First-principles data

When an aluminum–nitrogen divacancy (VAl–VN) in aluminium nitride (charge +3, spin 3/2, about Cs symmetry, nucleus: Al with 4 N at 1.87 to 1.88 Å, 1.88 Å from the atom with the most spin) is calculated with r²SCAN on HSE06 geometries (remark: a state with opposed spins is lower; the ground state is unsure; the isotropic part lacks core polarization), the isotropic ²⁷Al hyperfine coupling a is -10.7 MHz and the axial ²⁷Al hyperfine coupling b (A∥ = a + 2b) is 0.34 MHz. We ran r²SCAN on HSE06 geometries on Mg on Al's site next to interstitial H in alpha-Al2O3 (space group R-3c) (charge +2, spin 1, about C1 symmetry, nucleus: Al with 6 O at 1.83 to 2.01 Å, 1.99 Å from the atom with the most spin) (remark: the isotropic part lacks core polarization) and found that its isotropic ²⁷Al hyperfine coupling a is -12.2 MHz and its axial ²⁷Al hyperfine coupling b (A∥ = a + 2b) is -0.39 MHz.